cubic AlSb, Na atom occupying an Al lattice site (Na_Al), charge state -2, free-carrier scattering neglected, defect concentration 1 × 10²⁰ cm⁻³, T = 300 K, RTA by PBEsol (partly with r2SCAN force constants) + T-matrix and Boltzmann transport (remark: the same calculation in r2SCAN missed its lab check on dopants that give free carriers; the defect's scattering is probably a little low; rough, as an atom is too loosely held to be harmonic) -> phonon frequency at 50% cumulative lattice thermal conductivity 1.5 THz, mean free path below which phonons carry 50% of the heat 94 nm
cubic In2O3, Sc atom occupying an In lattice site (Sc_In), indium site of C2 point symmetry, charge q = +2, scattering from mobile carriers omitted, [defect] = 1 × 10²⁶ m⁻³, temperature 300 K, relaxation-time approx. by HSE06 (partly with r2SCAN force constants) + T-matrix and Boltzmann transport (remark: the same calculation in r2SCAN missed its lab check on dopants that give free carriers; the defect's scattering is probably a little low) -> phonon frequency at 50% cumulative lattice thermal conductivity 1.4 THz, mean free path below which phonons carry 50% of the heat 120 nm
wurtzite ZnO, vanadium atom occupying a Zn lattice site, charge state +1, 2 unpaired electrons, free-carrier scattering neglected, defect concentration 1 × 10²⁰ cm⁻³, T = 300 K, RTA by r2SCAN + T-matrix and Boltzmann transport (remark: this method missed its lab check on dopants that give free carriers; the defect's scattering is probably a little low; leaves out scattering by the defect's spin or reorientation) -> phonon frequency at 50% cumulative lattice thermal conductivity 2.2 THz, mean free path below which phonons carry 50% of the heat 110 nm
wurtzite GaN (P63mc), W on Ga's site, charge +1, 2 unpaired electrons, no free-carrier scattering, 1e20 defects/cm³, 300 K, relaxation-time approximation by PBEsol (partly with r2SCAN force constants) + T-matrix and Boltzmann transport (remark: the same calculation in r2SCAN missed its lab check on dopants that give free carriers; the defect's scattering is probably a little low; leaves out scattering by the defect's spin or reorientation; from a small supercell, whose images affect the defect strongly) -> phonon frequency at 50% cumulative lattice thermal conductivity 2.3 THz, mean free path below which phonons carry 50% of the heat 150 nm
GaInZnO4 (R3m), Pb atom occupying an In lattice site (Pb_In), single-mode RTA at T = 300 K, ordered approximant, net defect charge +1 e, 1×10²⁶ defects/m³, e-ph scattering omitted by PBEsol (partly with r2SCAN force constants) + T-matrix and Boltzmann transport (remark: the same calculation in r2SCAN missed its lab check on dopants that give free carriers; the defect's scattering is probably a little low; the real, disordered material conducts heat much less well) -> phonon frequency at 50% cumulative lattice thermal conductivity 1.6 THz, mean free path below which phonons carry 50% of the heat 180 nm
hexagonal InN, Mo atom occupying an In lattice site (Mo_In), charge state +3, free-carrier scattering neglected, defect concentration 1 × 10²⁰ cm⁻³, T = 300 K, RTA by r2SCAN + T-matrix and Boltzmann transport (remark: this method missed its lab check on dopants that give free carriers; the defect's scattering is probably a little low; the change in the bonds probably reaches beyond the atoms calculated) -> phonon frequency at 50% cumulative lattice thermal conductivity 1.5 THz, mean free path below which phonons carry 50% of the heat 480 nm
rutile SnO2, As atom occupying an O lattice site (As_O), charge state +3, off-site As (interstitial–vacancy-like), free-carrier scattering neglected, defect concentration 1×10²⁰ cm⁻³, 300 K, RTA by r2SCAN + T-matrix and Boltzmann transport (remark: this method missed its lab check on dopants that give free carriers; the defect's scattering is probably a little low) -> phonon frequency at 50% cumulative lattice thermal conductivity 2.3 THz, mean free path below which phonons carry 50% of the heat 32 nm
zinc-blende InAs, H atom occupying an As lattice site (H_As), neutral, off-site H, vacancy–interstitial-like, defect concentration 1×10²⁰ cm⁻³, 300 K, RTA by r2SCAN + T-matrix and Boltzmann transport (remark: this method missed its lab check; the host's gap nearly or wholly closes in this functional) -> phonon frequency at 50% cumulative lattice thermal conductivity 0.74 THz, mean free path below which phonons carry 50% of the heat 350 nm
α-Ga2O3, N atom occupying an O lattice site (N_O), charge state +5, off-site N (interstitial–vacancy-like), free-carrier scattering neglected, defect concentration 1×10²⁰ cm⁻³, 300 K, RTA by HSE06 (partly with r2SCAN force constants) + T-matrix and Boltzmann transport (remark: the same calculation in r2SCAN missed its lab check on dopants that give free carriers; the defect's scattering is probably a little low) -> phonon frequency at 50% cumulative lattice thermal conductivity 2.0 THz, mean free path below which phonons carry 50% of the heat 44 nm
cubic BAs (F-43m), P interstitial (P_i), charge state +1, free-carrier scattering neglected, defect concentration 1 × 10²⁰ cm⁻³, T = 300 K, RTA by HSE06 (partly with r2SCAN force constants) + T-matrix and Boltzmann transport (remark: the same calculation in r2SCAN missed its lab check on dopants that give free carriers; from a small supercell, whose images affect the defect strongly) -> phonon frequency at 50% cumulative lattice thermal conductivity 4.5 THz, mean free path below which phonons carry 50% of the heat 96 nm
zinc-blende BP (F-43m), interstitial N, charge -1, no free-carrier scattering, 1e20 defects/cm³, 300 K, relaxation-time approximation by HSE06 (partly with r2SCAN force constants) + T-matrix and Boltzmann transport (remark: the same calculation in r2SCAN missed its lab check on dopants that give free carriers; may not be converged in the phonon mesh; from a small supercell, whose images affect the defect strongly; rough, as an atom is too loosely held to be harmonic) -> phonon frequency at 50% cumulative lattice thermal conductivity 4.1 THz, mean free path below which phonons carry 50% of the heat 760 nm
periclase (MgO), Zn interstitial (Zn_i), neutral defects, 1 × 10²⁰ cm⁻³, 300 K, RTA by r2SCAN + T-matrix and Boltzmann transport (remark: this method missed its lab check) -> phonon frequency at 50% cumulative lattice thermal conductivity 5.8 THz, mean free path below which phonons carry 50% of the heat 18 nm
ZnTe (F-43m), N atom occupying a Te lattice site (N_Te), charge state -1, free-carrier scattering neglected, defect concentration 1 × 10²⁰ cm⁻³, T = 300 K, RTA by HSE06 (partly with r2SCAN force constants) + T-matrix and Boltzmann transport (remark: the same calculation in r2SCAN missed its lab check on dopants that give free carriers; the defect's scattering is probably a little low) -> phonon frequency at 50% cumulative lattice thermal conductivity 0.89 THz, mean free path below which phonons carry 50% of the heat 390 nm
beta-Si3N4 (P63/m), Se on N's site, 2c (on the threefold axis) N site, charge -1, no free-carrier scattering, 1e20 defects/cm³, 300 K, relaxation-time approximation by PBEsol (partly with r2SCAN force constants) + T-matrix and Boltzmann transport (remark: the same calculation in r2SCAN missed its lab check on dopants that give free carriers; the defect's scattering is probably a little low; may not be converged in the phonon mesh; this method makes the pure crystal's conductivity far too high) -> phonon frequency at 50% cumulative lattice thermal conductivity 2.6 THz, mean free path below which phonons carry 50% of the heat 200 nm
3C-SiC (F-43m), Re atom occupying a C lattice site (Re_C), charge state +1, 2 unpaired electrons, off-center Re, free-carrier scattering neglected, defect concentration 1 × 10²⁰ cm⁻³, 300 K, RTA by PBEsol (partly with r2SCAN force constants) + T-matrix and Boltzmann transport (remark: the same calculation in r2SCAN missed its lab check on dopants that give free carriers; the defect's scattering is probably a little low; leaves out scattering by the defect's spin or reorientation; from a small supercell, whose images affect the defect strongly) -> phonon frequency at 50% cumulative lattice thermal conductivity 2.9 THz, mean free path below which phonons carry 50% of the heat 120 nm
wurtzite AlN (P6_3mc), Ti interstitial (Ti_i), charge state +2, 2 unpaired electrons, free-carrier scattering neglected, defect concentration 1 × 10²⁰ cm⁻³, T = 300 K, RTA by HSE06 (partly with r2SCAN force constants) + T-matrix and Boltzmann transport (remark: the same calculation in r2SCAN missed its lab check on dopants that give free carriers; the defect's scattering is probably a little low; leaves out scattering by the defect's spin or reorientation) -> phonon frequency at 50% cumulative lattice thermal conductivity 3.1 THz, mean free path below which phonons carry 50% of the heat 670 nm